C (Fd-3m), W on C's site, charge -1, 1 unpaired electron, no free-carrier scattering, 1e20 defects/cm³; HSE06 (partly with r2SCAN force constants) + T-matrix and Boltzmann transport (remark: the same calculation in r2SCAN missed its lab check on dopants that give free carriers; leaves out scattering by the defect's spin or reorientation; rough, as its electronic state depends on the k-points; the force constants are rough); mean defect scattering rate of 4 THz phonons 750 ns⁻¹; mean defect scattering rate of 6 THz phonons 78 ns⁻¹; mean defect scattering rate of 8 THz phonons 46 ns⁻¹; mean defect scattering rate of 12 THz phonons 88 ns⁻¹; mean defect scattering rate of 16 THz phonons 200 ns⁻¹; mean defect scattering rate of 24 THz phonons 130 ns⁻¹
Ta on Mo's site in free-standing monolayer MoS2 (2H) under 2% biaxial compression; rev-vdW-DF2 (remark: not checked against measurements); neutral-defect formation energy versus bcc Ta and bcc Mo -0.04 eV
SiHI2 adsorbed on Si-terminated tetragonal MoSi2(112) precovered with 6.5 Br per nm², 1.24 nm² cell; RPBE//rev-vdW-DF2 (remark: the same calculation in rev-vdW-DF2 missed its lab check on clean surfaces; the surface itself rearranges; the layer rearranges into a higher form than its reference, and a lower one may exist; an adsorbed state may be short-lived; the layer has a lower arrangement that the search missed); E<sub>ads</sub> − E<sub>ads</sub>(clean surface), positive if weaker 1.92 eV
NH<sub>3</sub>-assisted hydrolysis of the Si–O bond in the SiO<sub>2</sub> cluster model Si(OSiH<sub>3</sub>)<sub>3</sub>-OSiH<sub>3</sub> in aqueous solution, 3 further explicit waters, etchant at 1 mol/L, associative path; ωB97M-V/C-PCM//B3LYP-D4 (remark: this method missed its lab check); Gibbs free energy of activation ΔG‡ at 25 °C for the greatest climb from the reactants or any previously reached minimum 76.3 kJ/mol; log10(k<sub>Eyring</sub>/s⁻¹) per bond at 25 °C with 1 mol/L etchant -0.6
ordered In<sub>0.5</sub>Al<sub>0.5</sub>P (P-4m2), B<sub>i</sub> center; DFT-r2SCAN; shortest B–P bond length, q = +3 1.95 Å; shortest B–P bond length, q = +1 1.87 Å; shortest B–P bond length, q = 0 1.89 Å; shortest B–P bond length, q = -1 1.94 Å; shortest B–P bond length, q = -2 1.84 Å
amorphous In-Zn oxide (In:Zn = 5:1), 9 non-hydroxyl O atoms (those within 4 Å of the defect) at interstitial H (charge +1; as a hydroxyl; nearest metals In at 2.5 Å, In at 2.6 Å, In at 2.7 Å, In at 2.8 Å and In at 3.2 Å); DFT-r2SCAN (remark: not checked against measurements; a learned potential made the glass; without the cell's charged background, about 0.2 eV higher per unit of positive charge); site-averaged initial-state O 1s CLBE shift relative to the same sites without the defect 0.10 eV
hexagonal lanthanum(III) oxide (P-3m1), Cu<sub>La</sub> center, charge -1, spin 1/2, about Cs symmetry, nucleus: La with 7 O at 2.33 to 2.95 Å, 4.01 Å from the atom with the most spin; DFT-HSE06 (remark: hardly checked against measurements for such a metal; the isotropic part lacks core polarization); lanthanum-139 principal hyperfine constant closest to zero 3.58 MHz; intermediate-magnitude principal value of the HFC tensor A(¹³⁹La) 3.77 MHz; eigenvalue of the ¹³⁹La hyperfine interaction tensor with the largest absolute value 9.02 MHz
bare (100)-oriented copper surface, C atom (in C2H6N; bonded to 3 H and N; one of 2 alike) of reacted Sn(NMe2)4 (split into C6H18N3Sn (on Cu) and C2H6N (on Cu)), coverage 0.99 per nm²; r2SCAN ΔSCF on r2SCAN+rVV10 geometries (remark: not checked against measurements; other products may be lower); Fermi-referenced carbon 1s binding energy plus the adsorbate-free surface's work function, minus the 1s binding energy of carbon bonded to 3 H and N in gaseous Sn(NMe2)4 -1.57 eV; C 1s initial-state CLS (vs. C bonded to 3 H and N in gas-phase TDMASn, adsorbate-free surface work function added) 0.70 eV; final-state (screening) part of the C 1s shift (relative to C bonded to 3 H and N in gaseous Sn(NMe2)4, after adding the adsorbate-free surface's work function) -2.27 eV